| compound | method | remark | interfacial work of separation [J/m^2] |
|---|---|---|---|
| film of cubic Cu (111) on cubic PbSe (111) | r2SCAN+rVV10 | this method failed a lab check: work of separation | 0.69 |